DFT results

Formula; System; Functional; Remark; Infrared intensity I_⊥ (per cell, field perpendicular to the surface plane) [km/mol]
α-cristobalite SiO2(101) with 4.9 single silanols per nm²; "band of the Si-O stretch of OH bonded to Si (mixed with the motion of the slab's own bonds; 2 modes per cell) at the reacting site after the step O-H* + SiH2I2 → O-SiH2I* + HI, 1.6 nm² cell"; rev-vdW-DF2; "not checked against measurements; the product may have lower forms"; 50